Calculated properties

Ti2Ni (Fd-3m, No. 227), Mo substituting for Ti (6-fold site), 1 in 16
functional: DFT-LDA
N(E) within ~0.4 eV of EF: 1.450 states/eV per atom

Cd4HgSTe4 (R3m, No. 160)
functional: Stillinger-Weber (force field)
atomic volume: 32 Å³ per atom

Pb3SnSeTe3 (R3m, No. 160)
functional: r2SCAN meta-GGA
a: 9.055 Å
cell length c: 44.40 Å

Fe2Rh8Zn2SnPb3 (I4/mmm, No. 139)
functional: HSE06 hybrid DFT
N(E) within ~0.4 eV of EF: 0.308 states/eV per atom
spin polarisation near the Fermi level: -33.43 %
largest local magnetic moment (spin contribution): 3.649 μ_B

Sc2GaAlN4 (Pm, No. 6), Cd substituting for Ga, 1 in 4
functional: SCAN+rVV10
remark: doubtful: it includes the strain energy of another functional's geometry
substitution energy E_sub: 3.4 eV

Pd2AuZn(110) surface (Fm-3m, No. 225), 4.4 Å film
functional: HSE06 hybrid DFT
N(E) within ~0.2 eV of EF: 0.211 states/eV per atom

Cu2HgSiS4 (Pmn2_1, No. 31)
functional: HSE06 hybrid DFT
computed widest band gap in the vicinity of the Fermi level: 1.690 eV
computed electronic gap between occupied and empty levels: 1.690 eV

Pt2Cu(0001) surface (P6_3/mmc, No. 194), 19.7 Å film
functional: r2SCAN meta-GGA
E_surf: 1.1 J m-2

SiSn (Fmmm, No. 69), neutral missing Si atom, 32-atom cell
functional: r2SCAN meta-GGA
N(E) within ~0.4 eV of EF: 0.182 states/eV per atom

Ga4PAsSb2 (Amm2, No. 38), neutral P self-interstitial, 32-atom cell
functional: r2SCAN meta-GGA
maximum atomic displacement in the host lattice: 1.223 Å

ZnAl2Se3Te (P1, No. 1)
functional: r²SCAN+D4
computed widest band gap in the vicinity of the Fermi level: 2.365 eV
computed electronic gap between occupied and empty levels: 2.365 eV

AcOBr (P4/nmm), (100) surface, 8.5 Å film
functional: HSE06 hybrid DFT
E_vac − E_VBM: 6.3 eV

CaPt7Bi2P2 (I4/mmm)
functional: HSEsol
N(E) within ~0.4 eV of EF: 0.289 states/eV per atom

Pt4Zn2InGa (Amm2)
functional: r2SCAN meta-GGA
D_calc: 14.97 g/cm^3
avg. NN distance rNN: 2.721 Å
a: 5.739 Å
lattice parameter b: 5.747 Å
cell length c: 14.74 Å
mean bond length at the Zn site for 12-fold coordination: 2.786 Å

BaHOBr(010) surface (Pnma, No. 62), 8.6 Å film
functional: DFT (PBEsol)
E_vac − E_VBM: 6.4 eV

InGa5Al2P8 (Pm, No. 6), neutral H interstitial defect, 32-atom cell, from the pure elements
functional: PET-MAD-S 1.6 (machine-learned potential)
formation enthalpy: 1.3 eV

Ba2ZnS3 (Pnma, No. 62), neutral missing Zn atom, 48-atom cell, from the pure elements
functional: DFT (PBEsol)
formation enthalpy: 3.9 eV

BaNi3Zn2 (P6/mmm), neutral Ne interstitial, 36-atom cell, from the pure elements
functional: r²SCAN+rVV10
formation enthalpy: 2.1 eV

Ba2Y2Te3SeH2 (Fmmm, No. 69)
functional: HSE06 hybrid DFT
energy of mixing ΔE_mix (reference states: BaYSe2H and BaYTe2H, both in space group P4/mmm): 10.73 meV/atom

Ti5Se4 (I4/m)
functional: PET-OMat-S (machine-learned potential)
enthalpy of formation: -1.1 eV per atom

RuZn2Si(10-10) surface (P6_3/mmc, No. 194), 6.9 Å film
functional: DFT (PBEsol)
E_vac − EF: 4.3 eV

Hf3NbRh12 (Im-3m, No. 229)
functional: r2SCAN meta-GGA
computed bandgap: 0.0 eV

Mg5Rh6Sn (Cmmm), (010) surface, 13.1 Å film
functional: vdW-DF-cx
remark: doubtful
N(E) within ~0.2 eV of EF: 0.536 states/eV per atom

RbAgO2(100) surface (Cmcm, No. 63), 9.3 Å film
functional: DFT (PBEsol)
E_vac − E_VBM: 3.8 eV

lithium gallate(110) surface (I-42d, No. 122), 6.3 Å film
functional: r²SCAN+D3(BJ)-ATM
E_vac − E_VBM: 6.5 eV

LaRuZn, (10-10) film, about 12 Å thick (on the ordered crystal's own axes)
functional: DFT (PBEsol)
E_vac − EF: 2.9 eV

TaW7 (Pm-3, No. 200)
functional: DFT (PBEsol)
bulk modulus K: 302 GPa

Ni4AgAl5 (P4/mmm, No. 123), neutral missing Ag atom, 40-atom cell
functional: DFT (PBEsol)
N(E) within ~0.4 eV of EF: 0.377 states/eV per atom

Ga2AlSb3 (P6_3mc, No. 186), neutral missing Al atom, 36-atom cell
functional: r2SCAN meta-GGA
average outward breathing displacement of the defect's nearest neighbours: -0.281 Å
maximum atomic displacement in the host lattice: 0.284 Å

full-Heusler Co2MnGa, In substituting for Mn, 1 in 8
functional: r2SCAN meta-GGA
a: 5.729 Å
average distance from the dopant site to its 8 nearest neighbors: 2.523 Å
per-atom volume change ΔV/V0: 2.764 %

YTiO3 (R3c)
functional: MACE-MPA-0 (machine-learned potential)
enthalpy of formation: -3.3 eV per atom

potassium hexafluoroiridate(V) (R-3m, No. 166)
functional: HISS
remark: doubtful
CBM effective mass: 6.86 mₑ